First-principles data

We ran PET-MAD-S 1.6 (machine-learned potential) on Al2Si4Ta3 (C2, no. 5) and found that its B_0 is 153 GPa.